r2SCAN+rVV10 run on cobalt rhodium telluride (Co5RhTe12) (space group C2/m, #12) finished: volume = 23 Å³ per atom
DFT (r2SCAN) run on BaMg9Au2 (space group I41/amd) finished: unscreened plasma frequency = 3.03 eV, √⟨v_F²⟩ = 4.17 ×10⁵ m/s, product of electrical resistivity ρ and carrier mean free path λ = 25.1 ×10⁻¹⁶ Ω m², lowest free-carrier plasma energy = 2.06 eV, plasma frequency along the direction where it is highest = 3.41 eV, ρλ product along the best axis = 20.3 ×10⁻¹⁶ Ω m²
r2SCAN+rVV10 run on SbF5 (space group C2/c, #15) finished: density-of-states mass of conduction electrons = 0.84 m0, effective density of states in the conduction band at 300 K = 1.9e+19 cm^-3, splitting between the lowest and second-lowest conduction bands = 1.90 eV, effective mass of holes = 12 m0, mh* (DOS) = 27 m0, valence band effective density of states Nv at 300 K = 3.5e+21 cm^-3
r2SCAN+U run on cesium cobalt ruthenium fluoride (CsCoRuF6) (space group P-1, #2) finished: Weiss constant θ = -34 K
DFT (r2SCAN) run on RhTeS (space group P21/c, #14) finished: ρλ along the worst axis = 26.6 ×10⁻¹⁶ Ω m²
DFT (r2SCAN) run on zirconium tin carbide (Zr3SnC) (space group Cmcm, #63) finished: ratio of absorption cross-section to particle volume for a small sphere suspended in water at wavelengths of 400 to 700 nm = 14 μm²/μm³, ratio of absorption cross-section to particle volume for a small sphere suspended in water at wavelengths of 700 to 1350 nm = 6.1 μm²/μm³
DFT (r2SCAN) run on ordered Hf0.75Ti0.25Sb0.5P0.5 (space group P3m1, #156) finished: unscreened plasma energy of the conduction electrons = 2.39 eV, lowest principal unscreened plasma frequency = 2.08 eV, position of the lowest plasmon resonance = 18.85 eV, solar absorptivity of the opaque material = 48 %, fraction of daylight transmitted by a 10-nm-thick film = 29 %, hyperbolic spectral bandwidth Δ(ħω) = 0.00 eV
DFT (r2SCAN) run on iron cobalt phosphide (Fe3CoP4) (space group Pm, #6) finished: distance between the nearest iron and phosphorus atoms = 2.20 angstrom, distance between the nearest cobalt and phosphorus atoms = 2.21 angstrom
DFT (r2SCAN) run on niobium molybdenum oxide (Nb2MoO8) (space group P1, #1) finished: electron effective mass m* = 1.40 m0
DFT (r2SCAN) run on ordered LaZn2In0.5Ga1.5 (space group P-4m2, #115) finished: per-atom electron population of the occupied Ga(4p) states = 2.8, normalized first moment of the occupied Ga 4p projected density of states about EF = -2.54 eV
DFT (r2SCAN) run on lanthanum platinum germanide (LaPt3Ge) (space group Cmcm, #63) finished: unscreened plasma frequency = 3.56 eV, √⟨v_F²⟩ = 4.50 ×10⁵ m/s, product of electrical resistivity ρ and carrier mean free path λ = 19.6 ×10⁻¹⁶ Ω m², lowest free-carrier plasma energy = 2.57 eV, plasma frequency along the direction where it is highest = 4.50 eV, ρλ product along the best axis = 14.1 ×10⁻¹⁶ Ω m²
DFT (r2SCAN) run on BaAg3Sn (space group I4mm) finished: barium 5d density of states at the Fermi energy per eV per barium atom = 0.51, silver 4d density of states at the Fermi energy per eV per silver atom = 0.044, tin 5s density of states at the Fermi energy per eV per tin atom = 0.072, tin 5p density of states at the Fermi energy per eV per tin atom = 0.57
DFT (r2SCAN) run on lanthanum gallium silicide (La3Ga3Si) (space group Imm2, #44) finished: unscreened plasma frequency = 2.58 eV, √⟨v_F²⟩ = 3.23 ×10⁵ m/s, product of electrical resistivity ρ and carrier mean free path λ = 25.4 ×10⁻¹⁶ Ω m², lowest free-carrier plasma energy = 1.74 eV, plasma frequency along the direction where it is highest = 3.50 eV, ρλ product along the best axis = 14.0 ×10⁻¹⁶ Ω m²
DFT (r2SCAN) run on brannerite-type ThTi2O6 finished: bandgap (r2SCAN, SOC not included) = 3.44 eV
r2SCAN+rVV10 run on C11H13N3O8 (space group P-1, #2) finished: density-of-states mass of conduction electrons = 7.1 m0, effective density of states in the conduction band at 300 K = 4.8e+20 cm^-3, splitting between the lowest and second-lowest conduction bands = 0.12 eV, effective mass of holes = 4.1 m0, mh* (DOS) = 5.7 m0, valence band effective density of states Nv at 300 K = 3.4e+20 cm^-3
DFT (r2SCAN) run on indium tantalum selenide (InTaSe2) (space group P-6m2, #187) finished: ⟨V_Bader⟩(In) = 28.1 Å³, ⟨V_Bader⟩(Ta) = 14.2 Å³, ⟨V_Bader⟩(Se) = 25.0 Å³
r2SCAN+rVV10 run on C12H19Ga (space group P-1) finished: distance between the nearest carbon and hydrogen atoms = 1.08 angstrom, shortest C–C distance = 1.39 angstrom, distance between the nearest gallium and carbon atoms = 1.96 angstrom
r2SCAN+SOC run on AsHS2 (space group Pna21, #33) finished: r2SCAN band gap with spin-orbit coupling = 2.73 eV
DFT (r2SCAN) run on barium copper sulfide (BaCu2S2) (space group Fddd, #70) finished: principal component of the electric field gradient at the barium site = 5.38 ×10²¹ V/m², EFG asymmetry parameter η at the Ba site = 0.45, absolute value of the nuclear quadrupole coupling constant of barium = 30.7 MHz, highest-frequency Ba NQR line = 15.9 MHz, principal component of the electric field gradient at the copper site = 2.54 ×10²¹ V/m², EFG asymmetry parameter η at the Cu site = 0.13
DFT (r2SCAN) run on calcium cobalt zinc carbide (Ca2CoZnC) (space group P4/mmm, #123) finished: unscreened plasma energy of the conduction electrons = 3.27 eV, lowest principal unscreened plasma frequency = 2.51 eV, position of the lowest plasmon resonance = 12.46 eV, solar absorptivity of the opaque material = 48 %, fraction of daylight transmitted by a 10-nm-thick film = 30 %, hyperbolic spectral bandwidth Δ(ħω) = 0.00 eV
DFT (r2SCAN) run on intermetallic DyCu4Ag (space group F-43m, #216) (remark: metallic, and in good metals electrons carry most of the heat) finished: electronic part of the thermal conductivity at 300 K derived from the electrical resistivity via the W–F law = 24 W/(m K), bulk-to-shear modulus ratio = 2.84, speed of longitudinal sound waves = 4.26 km/s, shear-wave speed cs = 2.09 km/s, mean sound speed = 2.35 km/s, Debye temperature θD = 285 K, minimum lattice thermal conductivity = 0.78 W/(m K)
r2SCAN+rVV10 shifted to the HSE06 gap run on ordered SnSe0.75S0.25 (space group Pmn21, #31) finished: refractive index na at 589 nm = 5.45, refractive index nb at 589 nm = 4.64, n (E ∥ c, λ = 589 nm) = 5.22
r2SCAN+U run on rubidium indium neptunium chloride (RbIn2NpCl6) (space group R3, #146) finished: ΔHf = -1.8 eV per atom
DFT (r2SCAN) run on potassium zinc hydride (K3ZnH5) (space group I4/mcm, #140) finished: ΔHf = -0.3 eV per atom
r2SCAN+U run on barium magnesium titanium fluoride (BaMgTiF7) (space group P21/c, #14) finished: shear modulus G = 29.3 GPa, elastic modulus (E) = 75.9 GPa, ν = 0.29, mass per unit volume = 4.28 g/cm³, bulk modulus B = 61.2 GPa, elastic anisotropy (universal index) = 0.46
r2SCAN+rVV10 run on potassium lithium scandium chloride (KLiScCl5) (space group C2/c, #15) finished: formation energy relative to the convex hull = 28 meV per atom, cohesive energy (E_coh) = 4.03 eV per atom, mass per unit volume = 2.16 g/cm³
r2SCAN+rVV10 run on SrInBi4 (space group Cmcm) finished: shortest Bi–Bi distance = 3.05 angstrom, distance between the nearest indium and bismuth atoms = 3.40 angstrom, distance between the nearest strontium and indium atoms = 3.42 angstrom
DFT (r2SCAN) run on Sc3SiC (space group Pm-3m, #221) finished: elastic constant C11 = 267 GPa, elastic constant C12 = 37.4 GPa, elastic constant C44 = 82.4 GPa
r2SCAN+U shifted to the HSE06 gap run on V2(PO4)3 (space group P-1, #2) finished: long-wavelength refractive index = 2.09, ion-clamped dielectric constant = 4.38, n at 589 nm = 2.56, birefringence Δn at long wavelengths = 0.076, Δn(589 nm) = 0.437, lowest photon energy with direct absorption coefficient α_dir ≥ 1 μm⁻¹ = 2.08 eV
DFT (r2SCAN) run on TiIr2Zn (space group Fm-3m) finished: ε2^inter(3 eV) = 32, ε2^inter(5 eV) = 12
DFT (r2SCAN) run on strontium gallium titanium oxide (Sr3Ga10TiO20) (space group C2/m, #12) finished: me* along c = 1.2 m0, effective electron mass in the b direction = 24 m0, electron effective mass perpendicular to the bc plane = 38 m0
r2SCAN+U run on manganese hafnium oxide (MnHfO4) (space group P2/c, #13) finished: average spin moment ms per Mn site including the moments it induces = 3 μB